monoclinic Ta7Se12 (space group C2/m, no. 12), Br substitutional on Se (site 2 of 4), substitution level 1/24 by HSE06+D3(BJ) => substitutional energy 0.74 eV